Simulation summary

## oxygen-vacancy–sulfur complex near the interface of an amorphous Al2O3 film on amorphous In3GaZn2O8, in the amorphous Al2O3, 0.4 Å away from interface 1
DFT-HSE06 results
remark: one site in one model; a metastable level; the glass itself may hold the carrier; the passivant doesn't stay bonded at the defect; includes a wider rearrangement of the stack; its depth differs with its charge; this method missed its lab check
+5/+4 CTL referenced to the VBM of amorphous In3GaZn2O8: 0.88 eV

## nitrogen on the oxygen site with added hydrogen near the interface of a-HfO2 on a-In3GaZn2O8, in the amorphous In3GaZn2O8, 2.6 Å away from interface 1
TASK results
remark: one site in one model; a metastable level in HSE06; the glass itself may hold the carrier; the passivant doesn't stay bonded at the defect; includes a wider rearrangement of the stack; the same calculation in HSE06 missed its lab check
+4/+3 CTL referenced to the VBM of amorphous In3GaZn2O8: 0.56 eV
+3/+2 CTL referenced to the VBM of amorphous In3GaZn2O8: 0.41 eV